Computed values

We ran r2SCAN+rVV10 on Ti on Cd's site in Mg3CdTe4 (P-43m) (an ordered alloy) and found that its nearest-neighbour Ti–Te distance, charge state 0 is 2.81 Å and its Ti displacement from the ideal lattice site, charge state 0 is 0.00 Å.